Computed values

We ran SevenNet-0 (machine-learned potential) on an indium dopant on a hafnium site (In(Hf)) (4-fold site) in tetragonal Hf₃Ge₂ [P4/mbm] (sublattice concentration 1/18) and found that its substitutional energy is 1.23 eV.

We ran r²SCAN on trigonal Mg₃Y₃AuAgCu [P3] and found that its cell length a is 7.628 Å and its cell parameter along the c axis is 4.017 Å.

We ran LDA on rhombohedral Au₂CuZn₄ [R-3m] (remark: doubtful) and found that its near-Fermi-level density of states (DOS, window half-width ≈ 0.4 eV) is 0.246 states/eV per atom.

We ran r²SCAN on Si substituting for Sn in SrSnO3 [Cmcm] (1 in 6) and found that its substitutional energy is -1.52 eV.

We ran r²SCAN on orthorhombic NbMoPt₄ [Pmmm] and found that its average volume per atom is 15.5 Å³ per atom.

We ran PBEsol+D3(BJ) on the (010) surface of LiCNS [Pnma] (9.1 Å film) and found that its ionization potential (IP) is 5.88 eV.

We ran HSE12 on a neutral silicon-on-tungsten antisite (Si(W)) in orthorhombic TiWSi [Pnma] (24-atom simulation cell) and found that its near-Fermi-level density of states (DOS, window half-width ≈ 0.4 eV) is 0.303 states/eV per atom.

When a neutral silicon-on-copper antisite (Si(Cu)) (next to 6 Cu and 6 Si) in rhombohedral Cu₃Si₂ [R-3m] (35-atom cell, Si-rich growth conditions) is calculated with r2SCAN+D4, the formation energy is 1.52 eV.

When a neutral indium monovacancy (V(In)) in tetragonal InAsO₄ (indium arsenate) [I4₁/amd] (36-atom simulation cell) is calculated with PBEsol, the maximum atom-resolved spin moment is 0.487 Bohr magnetons.

When a lead dopant on an indium site (Pb(In)) in orthorhombic MgSc₂In [Cmcm] (sublattice concentration 1/12) is calculated with PET-MAD-S 1.6 (machine-learned potential), the substitutional energy is 0.15 eV.

We ran r²SCAN on the (101) surface of ScHf4Rh5 [P4/mmm] (12.6 Å film) and found that its surface energy is 2.23 J/m^2.

When orthorhombic Rh₃GeBi₂ (100) [Cmc2₁] (5.8 Å slab) is calculated with rev-vdW-DF2, the vacuum work function is 4.29 eV.

We ran PBEsol on monoclinic CoMnS₃ (010) [P2₁/m] (11.4 Å slab) (remark: doubtful) and found that its magnetization M is 0.28 μB per atom.

When an antimony dopant on a bismuth site (Sb(Bi)) in cubic PtBiSe [P2₁3] (sublattice concentration 1/8) is calculated with vdW-DF-cx, the near-Fermi-level density of states (DOS, window half-width ≈ 0.4 eV) is 0.432 states/eV per atom.

When Bi substituting for Te in HgZn3Se3Te [P3m1] (1 in 4) is calculated with AM05 (remark: doubtful: the moment doesn't fit the electron count, so bands are partly filled on this k-mesh), the theoretical HOMO-LUMO energy gap ΔEHL is 0.000 eV.

We ran HSE06 on a platinum dopant on a palladium site (Pt(Pd)) in tetragonal Pd₂AuCu₃ [P4/mmm] (sublattice concentration 1/8) and found that its near-Fermi-level density of states (DOS, window half-width ≈ 0.4 eV) is 0.183 states/eV per atom.